TiTaCrMn (F-43m) by r²SCAN → absorption of a small sphere in water (400 to 700 nm) 8.0 μm²/μm³, absorption of a small sphere in water (700 to 1350 nm) 6.2 μm²/μm³
Y3NiPt2In3 (P-62m) by r²SCAN → absorption of a small sphere in water (400 to 700 nm) 16 μm²/μm³, absorption of a small sphere in water (700 to 1350 nm) 6.3 μm²/μm³
Ag6RhF8 (R-3m) by r²SCAN → absorption of a small sphere in water (400 to 700 nm) 9.1 μm²/μm³, absorption of a small sphere in water (700 to 1350 nm) 5.1 μm²/μm³
HfZr3 (Pmmn) by r²SCAN → absorption of a small sphere in water (400 to 700 nm) 11 μm²/μm³, absorption of a small sphere in water (700 to 1350 nm) 3.8 μm²/μm³
MgGa2Al (Pnma) by r²SCAN → absorption of a small sphere in water (400 to 700 nm) 5.3 μm²/μm³, absorption of a small sphere in water (700 to 1350 nm) 2.0 μm²/μm³
Zn(NH3)2Cl (C2/c) by r²SCAN+rVV10 → absorption of a small sphere in water (400 to 700 nm) 1.4 μm²/μm³, absorption of a small sphere in water (700 to 1350 nm) 13 μm²/μm³
UAuGa (P63/mmc) by r²SCAN → absorption of a small sphere in water (400 to 700 nm) 11 μm²/μm³, absorption of a small sphere in water (700 to 1350 nm) 3.4 μm²/μm³
LaRhGa3 (Cmcm) by r²SCAN → absorption of a small sphere in water (400 to 700 nm) 15 μm²/μm³, absorption of a small sphere in water (700 to 1350 nm) 5.5 μm²/μm³
Ti2PtGa (P4/mmm) by r²SCAN → absorption of a small sphere in water (400 to 700 nm) 17 μm²/μm³, absorption of a small sphere in water (700 to 1350 nm) 5.5 μm²/μm³
Sc2Ir5InSi2 (P4/mbm) by r²SCAN → absorption of a small sphere in water (400 to 700 nm) 15 μm²/μm³, absorption of a small sphere in water (700 to 1350 nm) 3.6 μm²/μm³
Sr2Au5Sn2 (C2/m) by r²SCAN → absorption of a small sphere in water (400 to 700 nm) 23 μm²/μm³, absorption of a small sphere in water (700 to 1350 nm) 5.3 μm²/μm³
CaSc3Ni8 (R3m) by r²SCAN → absorption of a small sphere in water (400 to 700 nm) 17 μm²/μm³, absorption of a small sphere in water (700 to 1350 nm) 3.9 μm²/μm³
Sc5P4Se (I4/m) by r²SCAN → absorption of a small sphere in water (400 to 700 nm) 12 μm²/μm³, absorption of a small sphere in water (700 to 1350 nm) 5.8 μm²/μm³
ScZr2Al (Cmcm) by r²SCAN → absorption of a small sphere in water (400 to 700 nm) 14 μm²/μm³, absorption of a small sphere in water (700 to 1350 nm) 4.9 μm²/μm³
MgZr2Cu2 (P4/mbm) by r²SCAN → absorption of a small sphere in water (400 to 700 nm) 17 μm²/μm³, absorption of a small sphere in water (700 to 1350 nm) 5.1 μm²/μm³
Zr5Ga2Si2 (Cmce) by r²SCAN → absorption of a small sphere in water (400 to 700 nm) 14 μm²/μm³, absorption of a small sphere in water (700 to 1350 nm) 5.2 μm²/μm³
Au3Ga2Sn (Pmma) by r²SCAN → absorption of a small sphere in water (400 to 700 nm) 13 μm²/μm³, absorption of a small sphere in water (700 to 1350 nm) 3.0 μm²/μm³
YAgAl (Pnma) by r²SCAN → absorption of a small sphere in water (400 to 700 nm) 24 μm²/μm³, absorption of a small sphere in water (700 to 1350 nm) 6.3 μm²/μm³
TiV5Au2 (P-4m2) by r²SCAN → absorption of a small sphere in water (400 to 700 nm) 13 μm²/μm³, absorption of a small sphere in water (700 to 1350 nm) 3.4 μm²/μm³
Y2PdAu3 (Pmm2) by r²SCAN → absorption of a small sphere in water (400 to 700 nm) 23 μm²/μm³, absorption of a small sphere in water (700 to 1350 nm) 7.8 μm²/μm³
Y5RhGa2 (Pbam) by r²SCAN → absorption of a small sphere in water (400 to 700 nm) 20 μm²/μm³, absorption of a small sphere in water (700 to 1350 nm) 5.8 μm²/μm³
LaScGa6 (P4/mmm) by r²SCAN → absorption of a small sphere in water (400 to 700 nm) 11 μm²/μm³, absorption of a small sphere in water (700 to 1350 nm) 3.4 μm²/μm³
LaIrGa6 (P4/mmm) by r²SCAN → absorption of a small sphere in water (400 to 700 nm) 14 μm²/μm³, absorption of a small sphere in water (700 to 1350 nm) 5.8 μm²/μm³
NbWMo (I4mm) by r²SCAN → absorption of a small sphere in water (400 to 700 nm) 10 μm²/μm³, absorption of a small sphere in water (700 to 1350 nm) 3.9 μm²/μm³
La6Co2Ru (C2/m) by r²SCAN → absorption of a small sphere in water (400 to 700 nm) 12 μm²/μm³, absorption of a small sphere in water (700 to 1350 nm) 4.5 μm²/μm³
Pd7InBi2Sb2 (C2/m) by r²SCAN → absorption of a small sphere in water (400 to 700 nm) 17 μm²/μm³, absorption of a small sphere in water (700 to 1350 nm) 3.2 μm²/μm³
PdAu5Zn6 (Cmmm) by r²SCAN → absorption of a small sphere in water (400 to 700 nm) 24 μm²/μm³, absorption of a small sphere in water (700 to 1350 nm) 0.83 μm²/μm³
HoPdBi (F-43m) by r²SCAN → absorption of a small sphere in water (400 to 700 nm) 10 μm²/μm³, absorption of a small sphere in water (700 to 1350 nm) 2.3 μm²/μm³
Ti5TaFe4 (P4/mmm) by r²SCAN → absorption of a small sphere in water (400 to 700 nm) 7.7 μm²/μm³, absorption of a small sphere in water (700 to 1350 nm) 3.3 μm²/μm³
Mg2Ag7 (Cmcm) by r²SCAN → absorption of a small sphere in water (400 to 700 nm) 35 μm²/μm³, absorption of a small sphere in water (700 to 1350 nm) 1.1 μm²/μm³
LaTiP2 (R-3m) by r²SCAN → absorption of a small sphere in water (400 to 700 nm) 13 μm²/μm³, absorption of a small sphere in water (700 to 1350 nm) 7.7 μm²/μm³
Ni3Ir (Pmm2) by r²SCAN → absorption of a small sphere in water (400 to 700 nm) 11 μm²/μm³, absorption of a small sphere in water (700 to 1350 nm) 2.9 μm²/μm³